r²SCAN+rVV10 gives ZnCl2 (space group P4_2/nmc, #137) a constant-volume specific heat (Cv, 298 K) of 0.509 kJ/(kg K). r²SCAN+rVV10 gives Tl2BeBr4 (space group P2_1/m, #11) a constant-volume specific heat (Cv, 298 K) of 0.222 kJ/(kg K). DFT-r2SCAN gives AgScO2 (space group P6_3/mmc, #194) a constant-volume specific heat (Cv, 298 K) of 0.433 kJ/(kg K). r²SCAN+U predicts that spodiosite-type Ca2CrO4Cl has a constant-volume specific heat (Cv, 298 K) of 0.682 kJ/(kg K). DFT-r2SCAN predicts that orthorhombic Bi2SiO5 (space group Cmc2_1, #36) has a constant-volume specific heat (Cv, 298 K) of 0.286 kJ/(kg K). r²SCAN+rVV10 predicts that BaZnTiSe4 (space group P4/nbm, #125) has a constant-volume specific heat (Cv, 298 K) of 0.291 kJ/(kg K). DFT-r2SCAN gives clinopyroxene CaZnGe2O6 (space group C2/c, #15) a constant-volume specific heat (Cv, 298 K) of 0.540 kJ/(kg K). r²SCAN+rVV10 gives Li2CeBr6 (space group P-31m, #162) a constant-volume specific heat (Cv, 298 K) of 0.341 kJ/(kg K). r²SCAN+rVV10 gives chalcopyrite MgGeSb2 a constant-volume specific heat (Cv, 298 K) of 0.276 kJ/(kg K). r²SCAN+U gives Li2BaMnV2O8 (space group P-3, #147) a constant-volume specific heat (Cv, 298 K) of 0.598 kJ/(kg K). DFT-r2SCAN gives AgSb5O13 (space group Cmcm, #63) a constant-volume specific heat (Cv, 298 K) of 0.377 kJ/(kg K). DFT-r2SCAN gives Ca2TiO4 (space group Pnma, #62) a constant-volume specific heat (Cv, 298 K) of 0.702 kJ/(kg K). DFT-r2SCAN predicts that Ba2In2O5 (space group C2/m) has a constant-volume specific heat (Cv, 298 K) of 0.329 kJ/(kg K). r²SCAN+rVV10 gives AgInTeS (space group Cc, #9) a constant-volume specific heat (Cv, 298 K) of 0.248 kJ/(kg K). r²SCAN+rVV10 predicts that K2MgSnTe4 (space group I-42m, #121) has a constant-volume specific heat (Cv, 298 K) of 0.264 kJ/(kg K). r²SCAN+U gives BaNi2Sn2O7 (space group I4/mmm) a constant-volume specific heat (Cv, 298 K) of 0.397 kJ/(kg K).